Computed values

Crystal  Symmetry  System  Method  Remark  Highest-frequency Γ mode without LO–TO splitting [cm-1]
GaB<sub>2</sub>N<sub>2</sub>P  I-4m2, No. 119  -  r2SCAN  without LO-TO splitting  945
AgAl2AsSe2  I-4m2  -  optB88-vdW  without LO-TO splitting  394
GaAsSSe<sub>3</sub>  P1, No. 1  -  HSE06  without LO-TO splitting  398
Be<sub>2</sub>CdHgTe<sub>4</sub>  I-4, No. 82  -  PBEsol  without LO-TO splitting  463
Cs<sub>3</sub>TaS<sub>4</sub>  I-43m, No. 217  -  PET-OMat-S (machine-learned potential)  without LO-TO splitting  413
Fe<sub>3</sub>As<sub>2</sub>  P-3m1, No. 164  -  PBEsol  without LO-TO splitting  335
ordered PbSi<sub>0.25</sub>Ge<sub>0.75</sub>  P3m1, No. 156  -1.5% (10-10) biaxial strain  SevenNet-0 (machine-learned potential)  without LO-TO splitting  288
TaNbSi2C4  P3m1  -1.5% biaxial strain in the (10-10) plane  PBEsol  without LO-TO splitting  751
SrRuSn<sub>3</sub>  I4mm, No. 107  -  PBEsol  without LO-TO splitting  237
NbVB8  C2/m  -  r2SCAN  without LO-TO splitting  884
Li<sub>2</sub>GeI<sub>4</sub>  C2/m, No. 12  at the lattice parameters of Li<sub>2</sub>SnI<sub>4</sub>  r2SCAN  without LO-TO splitting  283
ordered Ba<sub>0.75</sub>Ca<sub>0.25</sub>Te  Cmmm, No. 65  -1% (001) biaxial strain  r2SCAN  without LO-TO splitting  154